Calculated properties

titanium monoaluminide in #123, N_i diffusion; RPBE on rescaled r²SCAN geometries (remark: not checked against measurements; run without spin, though r2SCAN would give the crystal moments; reaching this path from the most stable site may cost more); E_m in the (001) plane (w/o ZPE): 1.98 eV; migration energy E_m within the (001) plane including r2SCAN ZPE: 1.95 eV
Ta2N in P-31m, F migration by the interstitial mechanism; r²SCAN+rVV10 on rescaled r²SCAN geometries (remark: not checked against measurements; reaching this path from the most stable site may cost more); E_m in the (001) plane (w/o ZPE): 0.96 eV; migration energy E_m within the (001) plane including r2SCAN ZPE: 0.91 eV
dinickel silicide in #62, O_i diffusion; r2SCAN (remark: not checked against measurements); E_m in the (001) plane (w/o ZPE): 1.30 eV; ZPE-corrected diffusion barrier in the (001) plane: 1.30 eV